First-principles data

crystal, space group, method, magnetization M [Bohr magnetons per atom]
tetragonal Hf2ZrN4, I-42d, r²SCAN, 0.00